L10 PdZn (P4/mmm), (101) surface by PET-MAD, on a structure that it relaxed and DFT didn't => MLIP adsorption energy E_ads of H at the MLIP-relaxed geometry -0.23 eV, ΔE_ads of CO (ML potential for both geometry optimisation and energy) -0.90 eV, ΔE_ads(H) − ΔE_ads(CO) (MLIP energies, MLIP-relaxed geometry) 0.67 eV
Pt₅CdAs (P4/mmm), (001) surface by learned potential, on a structure that it relaxed and DFT didn't => MLIP adsorption energy E_ads of H at the MLIP-relaxed geometry -0.50 eV, ΔE_ads of CO (ML potential for both geometry optimisation and energy) -1.41 eV, ΔE_ads(H) − ΔE_ads(CO) (MLIP energies, MLIP-relaxed geometry) 0.91 eV
ErCuSb₂ (P4/nmm), (001) surface by learned potential, on a structure that it relaxed and DFT didn't => MLIP adsorption energy E_ads of H at the MLIP-relaxed geometry 0.14 eV, ΔE_ads of CH₃ (ML potential for both geometry optimisation and energy) 0.50 eV, ΔE_ads(H) − ΔE_ads(CH₃) (MLIP energies, MLIP-relaxed geometry) -0.35 eV
ErNiGe3 (Cmmm), (131) surface by learned potential, on a structure that it relaxed and DFT didn't => MLIP adsorption energy E_ads of H at the MLIP-relaxed geometry -0.18 eV, ΔE_ads of CH₃ (ML potential for both geometry optimisation and energy) 0.47 eV, ΔE_ads(H) − ΔE_ads(CH₃) (MLIP energies, MLIP-relaxed geometry) -0.64 eV
Pd₅CdSe (P4/mmm), (001) surface by learned potential, on a structure that it relaxed and DFT didn't => MLIP adsorption energy E_ads of H at the MLIP-relaxed geometry -0.85 eV
GdRu₂ (P6₃/mmc), (101̄0) surface by learned potential, on a structure that it relaxed and DFT didn't => MLIP adsorption energy E_ads of H at the MLIP-relaxed geometry -0.89 eV, ΔE_ads of CH₃ (ML potential for both geometry optimisation and energy) -0.12 eV, ΔE_ads(H) − ΔE_ads(CH₃) (MLIP energies, MLIP-relaxed geometry) -0.77 eV
Y₃Cu₄Sn₄ (Immm), (110) surface by PET-MAD, on a structure that it relaxed and DFT didn't => MLIP adsorption energy E_ads of H at the MLIP-relaxed geometry -0.07 eV
RhGe (Pnma), (011) surface by learned potential, on a structure that it relaxed and DFT didn't => MLIP adsorption energy E_ads of H at the MLIP-relaxed geometry -0.33 eV, MLIP adsorption energy E_ads of O at the MLIP-relaxed geometry 1.40 eV, ΔE_ads(H*) − ΔE_ads(O*) (MLFF energies, MLFF-optimised structures) -1.73 eV
ErNi₂Ge₂ (I4/mmm), (001) surface by learned potential, on a structure that it relaxed and DFT didn't => MLIP adsorption energy E_ads of H at the MLIP-relaxed geometry -0.19 eV, MLIP adsorption energy E_ads of N at the MLIP-relaxed geometry -0.65 eV, ΔE_ads(H*) − ΔE_ads(N*) (MLFF energies, MLFF-optimised structures) 0.46 eV
LaFeCoSi2 (I-4m2), (001) surface by learned potential, on a structure that it relaxed and DFT didn't => MLIP adsorption energy E_ads of H at the MLIP-relaxed geometry -0.28 eV, MLIP adsorption energy E_ads of N at the MLIP-relaxed geometry -0.23 eV, ΔE_ads(H*) − ΔE_ads(N*) (MLFF energies, MLFF-optimised structures) -0.05 eV
ditungsten boride (I4/mcm), (001) surface by learned potential, on a structure that it relaxed and DFT didn't => MLIP adsorption energy E_ads of H at the MLIP-relaxed geometry -0.89 eV, ΔE_ads of CH₃ (ML potential for both geometry optimisation and energy) -0.23 eV, ΔE_ads(H) − ΔE_ads(CH₃) (MLIP energies, MLIP-relaxed geometry) -0.66 eV
HfGeAs (P4/nmm), (001) surface by learned potential, on a structure that it relaxed and DFT didn't => MLIP adsorption energy E_ads of H at the MLIP-relaxed geometry -0.30 eV, ΔE_ads of OH (ML potential for both geometry optimisation and energy) 0.25 eV, ΔE_ads(H) − ΔE_ads(OH) (MLIP energies, MLIP-relaxed geometry) -0.55 eV